Calculated properties

Formula & Space group & Method & Result \\
\hline
TlTaO$_3$ & #163 & r²SCAN+rVV10 & shortest Ta–O bond length 1.99 Å; shortest Tl–O bond length 2.57 Å \\
Zr$_2$ZnGa$_2$ & #12 & DFT (r2SCAN) & average interband ε₂ between 800 and 2500 nm 32 \\
La$_3$Cr$_2$AmV$_2$O$_{12}$ & #3 & r²SCAN+U & magnitude of the V quadrupole coupling constant 8.59 MHz; highest nuclear quadrupole resonance frequency of vanadium 1.72 MHz \\
ordered K$_{1.5}$Na$_{0.5}$BeH$_4$ & #164 & DFT (r2SCAN) & electron effective mass m$_n$* (density of states) 0.93 m0; effective DOS N$_c$ (T = 300 K) 2.3e+19 cm^-3; energy separation to the next conduction band 0.75 eV; hole eff. mass 1.9 m0; DOS effective mass m*$_{DOS}$ (holes) 2.3 m0; effective density of states in the valence band at 300 K 8.7e+19 cm^-3 \\